DFT results

crystal & space group & system & method & remark & result \\
\hline
ordered ZnSe0.5S0.5 & P63mc & P3m1 order with 50% unlike pairs & Stillinger-Weber (force field) & - & energy relative to the P3m1 order with 25% unlike pairs 2.226 meV/atom \\
WVC2 & P-6m2 & +6.75% shear strain between [1-100] and [0001] & PBE & doubtful: it includes the strain energy of another functional's geometry & energy relative to the unstrained cell 21.67 meV/atom \\
Pb4SnSSe4 & I4mm & - & rev-vdW-DF2 & - & volume 28.4 Å³/atom \\
Ti2CoMgO6 & R3 & +3.6% uniaxial strain along [1-100], other dimensions held & LDA+U & - & largest spin moment on one atom 2.699 μB \\
CuYLaS4 & I4mm & at 20 GPa & PET-MAD-S 1.6 (machine-learned potential) & - & volume 17.3 Å³/atom \\
TiSiC2 & P3m1 & P3m1 order with 38% unlike pairs & PBEsol & doubtful: it includes the strain energy of another functional's geometry & formation energy -0.12 eV/atom \\
ZnMn2Se4 & Fd-3m & +1.2% biaxial strain in the (001) plane & PBE & - & magnetic moment 1.13 μB/atom \\
Hg2Zn2SeTe3 & R3m & - & PET-OMAD-S (machine-learned potential) & - & lowest optical phonon at the zone centre (negative if imaginary) 18.36 cm⁻¹ \\
Mn4PbCr3O12 & Im-3 & - & r2SCAN & - & magnetic moment 1.20 μB/atom \\
HfZrO4 & R-3m & - & PBEsol & - & hole mass (harmonic mean over directions) 0.708 m_e \\
WNbSi4 & F222 & - & PBE & - & calculated band gap 0.00 eV \\
Ti3Se4Te2 & P-3m1 & - & PBE+D3(BJ) & - & density of states within about 0.2 eV of the Fermi level 0.396 states/eV per atom \\